Calculated properties

Calculations on the reaction HCOOH* + I* → HCOO* + HI* on Mo(111) with harmonic transition-state theory on rev-vdW-DF2 (remark: this method missed its lab check on barriers) yield a log10 of the site-normalized forward rate constant in s⁻¹ at unit coverages, 200 °C of -1.5, a log10 of the site-normalized forward rate constant in s⁻¹ at unit coverages, 300 °C of 1.0, a log10 of the site-normalized forward rate constant in s⁻¹ at unit coverages, 400 °C of 2.7 and a lg(k$_{rev}$/s⁻¹) at 300 °C, site-normalised, unit coverages of 11.7.
Calculations on the surface reaction Ru(cyclo[C(CHCH$_3$)CHCHCHCHCH])(chd)(ads) → Ru(chd)(ads) + cyclo[C(CHCH$_3$)CHCHCHCHCH](ads) on Ru(0001) (chd: 1,3-cyclohexadiene) with harmonic transition-state theory on optB88-vdW//rev-vdW-DF2 (remark: the same calculation in rev-vdW-DF2 missed its lab check on barriers; close to its periodic image, so may depend on the cell's size; the barrier may be far too high, as the path may not begin at the reactant's lowest pose; no saddle, as the path falls straight to the products) yield a log10 k$_f$(200 °C) in s⁻¹ of 9.4, a log10 k$_f$(300 °C) in s⁻¹ of 10.1, a log10 k$_f$(400 °C) in s⁻¹ of 10.5 and a lg(k$_{rev}$/s⁻¹) at 300 °C, site-normalised, unit coverages of 5.6.
With harmonic transition-state theory on optB88-vdW//rev-vdW-DF2, we obtain for the dissociation of adsorbed CH$_2$CHOH into adsorbed CH$_2$COH and H on Rh(111) (remark: the same calculation in rev-vdW-DF2 missed its lab check on barriers) a log10 k$_f$(200 °C) in s⁻¹ of 9.4, a log10 k$_f$(300 °C) in s⁻¹ of 10.1, a log10 k$_f$(400 °C) in s⁻¹ of 10.6, a lg(k$_{rev}$/s⁻¹) at 300 °C, site-normalised, unit coverages of 7.1 and a log10 of the reactive sticking coefficient at 300 °C of 0.0.
With harmonic transition-state theory on r²SCAN+rVV10//rev-vdW-DF2, we obtain for the reaction NH2* → NH* + H* on Si-terminated C54-TiSi2(111) (remark: the same calculation in rev-vdW-DF2 missed its lab check on barriers) a log10 k$_f$(200 °C) in s⁻¹ of 2.1, a log10 k$_f$(300 °C) in s⁻¹ of 4.0, a log10 k$_f$(400 °C) in s⁻¹ of 5.4 and a lg(k$_{rev}$/s⁻¹) at 300 °C, site-normalised, unit coverages of 4.0.